As1 F1 Sr2 (P4/mmm) was studied in GGA-PBEsol (remark: doubtful), where its modulus of rigidity (Hill average) equals 31.33 GPa, its E$_{Hill}$ equals 77.06 GPa, its C11 equals 107.0 GPa, its C12 equals 42.54 GPa, its C13 equals 9.74 GPa and its C33 equals 96.15 GPa. Within PET-OMAD-S (machine-learned potential), Sn2SbAuS5 (P3m1) is found to have a modulus of rigidity (Hill average) of 6.80 GPa, an E$_{Hill}$ of 18.89 GPa, a C11 of 55.56 GPa, a C12 of 43.44 GPa, a C13 of 14.11 GPa and a C33 of 29.96 GPa. Within MACE-MPA-0 (machine-learned potential), In1 Li1 O1 (P4/mmm) is found to have a modulus of rigidity (Hill average) of 31.23 GPa, an E$_{Hill}$ of 81.80 GPa, a highest phonon frequency at q = 0 for the cell used in the calculation of 362.2 cm-1, an isotropic Poisson ratio (VRH) of 0.310, a v$_{L}$ (polycrystal) of 4.494 km/s and a polycrystalline transverse sound velocity of 2.359 km/s. Al2 Ga1 Sc1 Se6 (R3) was studied in MACE-MPA-0 (machine-learned potential), where its modulus of rigidity (Hill average) equals 25.28 GPa, its E$_{Hill}$ equals 67.14 GPa, its C11 equals 102.7 GPa, its C12 equals 51.42 GPa, its C13 equals 42.19 GPa and its C33 equals 108.2 GPa. Within PET-OMat-S (machine-learned potential), Heusler CrFe$_{2}$Al is found to have a modulus of rigidity (Hill average) of 106.7 GPa, an E$_{Hill}$ of 270.3 GPa, an isotropic Poisson ratio (VRH) of 0.267, a v$_{L}$ (polycrystal) of 6.930 km/s, a polycrystalline transverse sound velocity of 3.908 km/s and a Debye temperature (elastic) of 576.2 K. Ca1 Na1 P1 (P$\bar{6}$2m) was studied in PET-OMAD-S+D3(BJ) (machine-learned potential), where its modulus of rigidity (Hill average) equals 36.70 GPa, its E$_{Hill}$ equals 88.01 GPa, its C11 equals 92.42 GPa, its C12 equals 25.40 GPa, its C13 equals 24.60 GPa and its C33 equals 105.2 GPa. BaSrZn2Ge2 (P-6m2) was studied in MACE-MPA-0 (machine-learned potential), where its modulus of rigidity (Hill average) equals 26.59 GPa, its E$_{Hill}$ equals 66.14 GPa, its C11 equals 91.58 GPa, its C12 equals 30.15 GPa, its C13 equals 21.96 GPa and its C33 equals 63.66 GPa. Within GGA-PBEsol, ordered Sn$_{0.125}$Si$_{0.875}$ (P$\bar{4}$m2) is found to have a modulus of rigidity (Hill average) of 52.74 GPa, an E$_{Hill}$ of 130.9 GPa, a C11 of 161.4 GPa, a C12 of 34.72 GPa and a C13 of 57.27 GPa. In2GaAlSb4 (Pmm2) was studied in DFT-LDA, where its modulus of rigidity (Hill average) equals 27.09 GPa, its E$_{Hill}$ equals 69.08 GPa, its isotropic Poisson ratio (VRH) equals 0.275, its Vickers hardness predicted by an empirical model equals 4.090 GPa and its v$_{L}$ (polycrystal) equals 3.990 km/s. N2 Nb1 Ti1 (P$\bar{6}$) was studied in SevenNet-l3i5 (machine-learned potential), where its modulus of rigidity (Hill average) equals 99.25 GPa, its E$_{Hill}$ equals 259.8 GPa, its C11 equals 321.2 GPa, its C12 equals 193.0 GPa, its C13 equals 121.9 GPa and its C33 equals 542.1 GPa. Within DFT-LDA, Ga3AlP3Sb (Amm2) is found to have a modulus of rigidity (Hill average) of 46.29 GPa, an E$_{Hill}$ of 115.6 GPa, an isotropic Poisson ratio (VRH) of 0.248, a Vickers hardness predicted by an empirical model of 6.990 GPa, a v$_{L}$ (polycrystal) of 5.662 km/s and a polycrystalline transverse sound velocity of 3.277 km/s. Hf1 Nb5 (P2/m) was studied in PET-OMat-S (machine-learned potential), where its modulus of rigidity (Hill average) equals 19.95 GPa and its E$_{Hill}$ equals 57.29 GPa.